Calculated properties

Within PBEsol+D3, tetragonal Cs2PbF2Br4 (I4/mmm) is found to have an average volume per atom of 31.9 Å³ per atom.
Within DFT (LDA), hexagonal KSnP (P63mc) is found to have an E_form of -0.40 eV/atom.
tetragonal UPd2Sn2 (I4/mmm) was studied in DFT (LDA), where its E_form equals -0.17 eV/atom.
Within DFT-r2SCAN, orthorhombic BiAsTe (Pnma) is found to have a unit cell dimension a of 8.540 angstrom, a b of 4.065 angstrom, a c of 10.93 angstrom, a volumetric mass density of 7.200 g cm⁻³ and a mean nearest-neighbour distance of 2.785 angstrom.
monoclinic TaNb2VO10 (Cm) was studied in DFT-r2SCAN, where its E_form equals -2.82 eV/atom.
hexagonal Ba3Mg3In2Ga (P-62m) (+1% biaxial strain in the (11-20) plane) was studied in AM05, where its mean density of states in a window of roughly ±0.2 eV centred on EF equals 0.928 states/eV per atom.
Within HSE12s, C16H4Cl4N4 (P-1) is found to have a calculated electronic band gap of 2.29 eV.
Within PET-OMAD-S (machine-learned potential), orthorhombic BaSeBr (Immm) is found to have a softest optical mode frequency at q = 0 (negative if unstable) of 43.94 cm⁻¹.
Within SevenNet-0 (machine-learned potential), monoclinic La4FeCuCo2Ge8 (Cm) (at 7.5 GPa) is found to have an average volume per atom of 18.4 Å³ per atom.
Within SevenNet-l3i5 (machine-learned potential), monoclinic V2Ni7 (C2/m) is found to have a softest optical mode frequency at q = 0 (negative if unstable) of -71.95 cm⁻¹.
monoclinic Zr2Al2C3 (C2/m) was studied in DFT-r2SCAN, where its average volume per atom equals 13.0 Å³ per atom.
tetragonal Ti3Fe2Pd (P4/mmm) (+1% biaxial strain in the (001) plane) was studied in EAM (force field), where its average volume per atom equals 15.0 Å³ per atom.
Within SevenNet-l3i5+D3(BJ) (machine-learned potential), monoclinic In2Ga4SeS5 (Cm) (+3.6% shear strain between [010] and [100]) is found to have an E(ε) − E(0) of 0.973 meV atom⁻¹ and a stress in shear of 0.363 GPa.
Within DFT-HSE06, orthorhombic Ta3BC3 (Imm2) is found to have a mean density of states in a window of roughly ±0.2 eV centred on EF of 0.240 states/eV per atom.
Within HSEsol, rhombohedral Mn3MoO6 (R-3) is found to have a net magnetic moment μ of 1.50 μ_B/atom.
hexagonal SrAgZn (P-62m) was studied in HSE12s, where its calculated electronic band gap equals 0.00 eV.